Computed values

crystal	space group	system	theory	result
tetragonal AgCoAl(100)	I4mm	film thickness 8.7 Å	GGA-PBE	density of states within about 0.2 eV of the Fermi level 0.891 states/eV per atom
trigonal Ni2AuIn2	P3m1	-	MACE-MPA-0 (machine-learned potential)	lowest optical phonon at the zone centre (negative if imaginary) 76.15 cm⁻¹